First-principles data

ordered Rb0.5Na0.5SrBr3 in #146 by DFT (r2SCAN) => r²SCAN energy gap without spin-orbit interaction 5.17 eV
C12H9BrN2O in #2 by DFT (r2SCAN) => r²SCAN energy gap without spin-orbit interaction 2.79 eV
C20H11N3 in #2 by DFT (r2SCAN) => r²SCAN energy gap without spin-orbit interaction 1.44 eV
Tl4SnS3 in P4/ncc by DFT (r2SCAN) => r²SCAN energy gap without spin-orbit interaction 0.62 eV
AgScPo2 in #164 by DFT (r2SCAN) => r²SCAN energy gap without spin-orbit interaction 0.33 eV
BaCdOSe in P63mc by DFT (r2SCAN) => r²SCAN energy gap without spin-orbit interaction 2.16 eV
Ca5TiSn4(BO3)10 in P-1 by DFT (r2SCAN) => r²SCAN energy gap without spin-orbit interaction 3.63 eV
Rb5Li6B11O22 in C2 by DFT (r2SCAN) => r²SCAN energy gap without spin-orbit interaction 4.99 eV
ordered BeTe0.75Se0.25 in #115 by DFT (r2SCAN) => r²SCAN energy gap without spin-orbit interaction 2.30 eV
anti-PbCl2-type Rb2Te by DFT (r2SCAN) => r²SCAN energy gap without spin-orbit interaction 2.34 eV [measured: Rb2Te (phase not stated): band gap 3.3 eV]
TaCs3Te2S2 in #42 by DFT (r2SCAN) => r²SCAN energy gap without spin-orbit interaction 2.28 eV
Zn2AgCs2F7 in #139 by DFT (r2SCAN) => r²SCAN energy gap without spin-orbit interaction 3.58 eV
ordered Na2.5Li1.5TiS4 in #15 by DFT (r2SCAN) => r²SCAN energy gap without spin-orbit interaction 2.61 eV
Th2H2SeS2 in #166 by DFT (r2SCAN) => r²SCAN energy gap without spin-orbit interaction 2.97 eV
ZnLi2Cs2F6 in #166 by DFT (r2SCAN) => r²SCAN energy gap without spin-orbit interaction 6.21 eV
C10H12N6O4S2 in #2 by DFT (r2SCAN) => r²SCAN energy gap without spin-orbit interaction 3.56 eV
AlCuTeSe in #9 by DFT (r2SCAN) => r²SCAN energy gap without spin-orbit interaction 1.52 eV
InLi2AsS4 in #74 by DFT (r2SCAN) => r²SCAN energy gap without spin-orbit interaction 1.46 eV
Ga2SrI6 in #146 by DFT (r2SCAN) => r²SCAN energy gap without spin-orbit interaction 2.88 eV
Ag4SiP8 in I41/a by DFT (r2SCAN) => r²SCAN energy gap without spin-orbit interaction 1.24 eV
ZrCu2SeS2 in #12 by DFT (r2SCAN) => r²SCAN energy gap without spin-orbit interaction 0.69 eV
K2GeS6O21 in #147 by DFT (r2SCAN) => r²SCAN energy gap without spin-orbit interaction 4.96 eV
TlAg2AlF6 in R-3 by DFT (r2SCAN) => r²SCAN energy gap without spin-orbit interaction 3.21 eV
lizardite-2H1 (Mg3Si2O9H4) by DFT (r2SCAN) => r²SCAN energy gap without spin-orbit interaction 5.09 eV
GaSiO3 in #162 by DFT (r2SCAN) => r²SCAN energy gap without spin-orbit interaction 4.58 eV
AgIrS2 in P21/m by DFT (r2SCAN) => r²SCAN energy gap without spin-orbit interaction 1.06 eV
C18H15Br2NO2 in #7 by DFT (r2SCAN) => r²SCAN energy gap without spin-orbit interaction 2.39 eV
ordered Hg0.5Cd0.5O in #166 by DFT (r2SCAN) => r²SCAN energy gap without spin-orbit interaction 0.91 eV
TiUBaO6 in #14 by DFT (r2SCAN) => r²SCAN energy gap without spin-orbit interaction 2.31 eV
IrRh2K3Se6 in #12 by DFT (r2SCAN) => r²SCAN energy gap without spin-orbit interaction 1.06 eV
C18H14O2S2 in #2 by DFT (r2SCAN) => r²SCAN energy gap without spin-orbit interaction 0.88 eV
In4K14O13 in #14 by DFT (r2SCAN) => r²SCAN energy gap without spin-orbit interaction 2.39 eV